According to HSE06 band edges on the r2SCAN+rVV10 line-up, a shorted ZrO₂-based FeCAP (Pca21 phase, (001) orientation) with CoSi₂(001) electrodes terminated by cobalt (8 cation planes thick, fluorite-type CoSi2 strained to fit the film, abrupt single-domain model, polarization counted from cubic fluorite) (remark: this method missed its lab check) has a hole injection barrier at the electrode to which the polarization points of 2.33 eV.